{"formula": "LiAg2PaS4", "sg": "P2/m, monoclinic", "xc": "DFT (r2SCAN)", "calculated band gap [eV]": 0.75}
{"formula": "CsCuPSe3", "sg": "P21/c, monoclinic", "xc": "r2SCAN+rVV10 shifted to the HSE06 gap", "refractive index at long wavelengths": 2.37, "electronic permittivity": 5.63, "refractive index at 589 nm": 2.55, "birefringence at long wavelengths": 0.249, "birefringence at 589 nm": 0.295, "onset of direct absorption at 1 per μm [eV]": 2.71}